Computed values

1. a-InGaZnO<sub>4</sub>, Ga atom (bonded to 6 O; to 5 O without the defect; 2.75 Å from the defect) at interstitial H (charge +1; as a hydroxyl; nearest metals Ga at 2.5 Å, Zn at 2.5 Å, Zn at 2.7 Å, Ga at 2.8 Å and Ga at 3.0 Å): HSE06 on r2SCAN geometries (remark: such values missed their lab check; a learned potential made the glass; includes a lasting rearrangement of the glass) ⁷¹Ga QCC (C_Q) 19.2 MHz